[rev-vdW-DF2//r2SCAN+rVV10] amorphous HfO2 with 6.7 OH/nm², reaction [C4H7O2]* + HfCl4 → Cl* + [C4H7O2]HfCl3* at a full inhibitor layer of butanoic acid (bound by nPrCOOH + OH* → C4H7O2* + H2O; 5.0 per nm²), 1.19 nm² surface unit cell (remark: not checked against measurements; a higher saddle may lie on the way; an unconfirmed saddle; one patch of a glass that a learned potential made): ETS relative to the separated reactants = 0.37 eV, activation barrier relative to the adsorbed state = 0.78 eV
[transition-state theory on rev-vdW-DF2//r2SCAN+rVV10] TiN(111), with a full layer of O in the places of the next N, and H on one O in three, carrying the product of O-H* + Ru(dmbd)(CO)3 → O-Ru(CO)3(dmbd·H)*, H2 adsorbed, 10 Pa gas pressure, 0.93 nm² cell (remark: not checked against measurements; includes a rearrangement of the surface): common logarithm of the fraction of sites occupied by the intact molecule at equilibrium at 250 °C, disregarding reactions = -9.1